First-principles data

With rev-vdW-DF2, we obtain for ScAgF4 [P4/mmm] (remark: doubtful) a hole eff. mass (directional harmonic avg.) of 4.510 mₑ.
Calculations on BeK$_{2}$GeTe$_{4}$ [I$\bar{4}$] with DFT-PBEsol yield a hole eff. mass (directional harmonic avg.) of 0.428 mₑ, an elastic modulus C$_{11}$ of 49.39 GPa, an elastic modulus C$_{12}$ of 19.18 GPa, an elastic modulus C$_{13}$ of 15.39 GPa and an elastic modulus C$_{33}$ of 20.50 GPa.
With optB86b-vdW, we obtain for YNa$_{2}$SbO$_{4}$ [P2/m] a hole eff. mass (directional harmonic avg.) of 1.001 mₑ.
Calculations on Cs$_{2}$SeF$_{2}$Cl$_{4}$ [I4/mmm] with DFT (LDA) yield a hole eff. mass (directional harmonic avg.) of 1.171 mₑ.
With MS0, we obtain for InCuSiS$_{4}$ [I$\bar{4}$] (remark: doubtful) a hole eff. mass (directional harmonic avg.) of 1.420 mₑ.
Calculations on LiKO [F$\bar{4}$3m] with SOGGA (remark: doubtful) yield a hole eff. mass (directional harmonic avg.) of 4.005 mₑ.
Calculations on CaSr$_{2}$BaS$_{4}$ [Cmmm] with MS0 yield a hole eff. mass (directional harmonic avg.) of 0.609 mₑ and a Sr$_{3}$CaS$_{4}$–Ba$_{3}$CaS$_{4}$ mixing energy (Cmmm endmembers as reference) of -2.410 meV/atom.
With r2SCAN+D3(BJ), we obtain for TaAlCaSrO$_{6}$ [F$\bar{4}$3m] (remark: doubtful) a hole eff. mass (directional harmonic avg.) of 1.144 mₑ.